Calculated properties

Li2Cd2Zn (R-3m) by r²SCAN => share of sunlight that a flat surface absorbs 29 %, plasmonic quality −ε1/ε2 at 250 nm 2.07, reflectance at 250 nm 73 %, transmittance of daylight through a film 10 nm thick 33 %, contrast of the reflectance between polarisations at 250 nm 3 points
TaO2(ClO2) (P21, No. 4) by r2SCAN+rVV10 => density 6.09 g/cm³, energy above competing phases 314 meV/atom, cohesive energy 5.07 eV/atom
Li2CuGe2 (I41/amd, No. 141) by r²SCAN => net moment 0.0 μB/atom
YPdSi (Pnma, No. 62) by a learned potential, quasi-harmonic to first order, on a structure that the potential relaxed and DFT didn't => thermal expansion along c at 300 K by a learned potential 9.9 10⁻⁶/K
BaHgS2 (Pmc21, No. 26) by DD-RSH-CAM with spin-orbit coupling => calculated excess of the least direct gap over the band gap by DD-RSH-CAM 0.07 eV
InSn8 (Imma, No. 74) by r2SCAN+rVV10 => density 5.22 g/cm³, energy above competing phases 83 meV/atom, cohesive energy 3.29 eV/atom
Rb2Hg3Sn2F12 (C2/m, No. 12) by r2SCAN+rVV10 => calculated Kane energy of the transition across the least direct gap 3.16 eV
rhombohedral cesium germanium chloride by GGA-PBEsol => energy of formation -1.4 eV/atom